Simulation summary

Ir<sub>3</sub>PtGe<sub>4</sub> (No. 6), Al at the Ge position (Al<sub>Ge</sub>) (next to 4 Ir and 2 Pt), substituted fraction x = 1/16 | HSE06 | D(E) averaged from about 0.4 eV below to about 0.4 eV above E<sub>F</sub>: 0.271 states/eV per atom
Y<sub>2</sub>Pt<sub>3</sub>AuGa<sub>4</sub> (No. 115), neutral missing Pt atom (v<sub>Pt</sub>) (5-fold site), 30-atom supercell, referenced to the pure elements | PBEsol | E<sub>form</sub>: 2.12 eV
BaAg<sub>2</sub>Sn<sub>2</sub> (No. 139) | r²SCAN | D(E) averaged from about 0.4 eV below to about 0.4 eV above E<sub>F</sub>: 0.373 states/eV per atom
Mg<sub>2</sub>CdHgSe<sub>4</sub>(010) surface (No. 8), t<sub>film</sub> = 4.3 Å | PBEsol | electron affinity: 3.81 eV